Simulation summary

hexagonal MoTiS₂Te₂ (P6̄m2), (0001) in-plane biaxial strain of +2.25%, no out-of-plane cell relaxation by DFT-LDA → calculated band gap E_g 0.00 eV
tetragonal InPd₂Hf (P4/mmm), [100] axis strained by +1.5%, remaining dimensions unchanged by r2SCAN meta-GGA → calculated band gap E_g 0.00 eV; vs lab value: unstrained InPd2Hf (Heusler, Fm-3m): band gap = 0 eV (a metal, no gap)
Sc8AsP3Se4 (R-3m) by HSE06 hybrid DFT → calculated band gap E_g 0.00 eV
tetragonal VBaS₂H (P4/mmm) by DFT (PBEsol) → calculated band gap E_g 0.00 eV